DFT results

[r²SCAN] NiGd2Sb2 (No. 186): average volume per atom = 25 Å3/atom